rutile titanium(IV) oxide (P42/mnm), ruthenium atom occupying a titanium lattice site, charge +1, spin 3/2, about D2h symmetry, nucleus: Ru with 6 O at 1.92 to 1.96 Å, part of the defect and with the most spin
functional: r2SCAN on HSE06 geometries
remark: not checked against measurements
¹⁰¹Ru quadrupole coupling constant CQ: -26.3 MHz

4H-carborundum (P63mc), ruthenium in an interstitial position, 4H polytype, charge +1, spin 1/2, about Cs symmetry, nucleus: Ru with 6 Si at 2.14 to 2.63 Å and 6 C at 2.19 to 2.35 Å, part of the defect and with the most spin
functional: r2SCAN on HSE06 geometries
remark: not checked against measurements
¹⁰¹Ru quadrupole coupling constant CQ: -90.9 MHz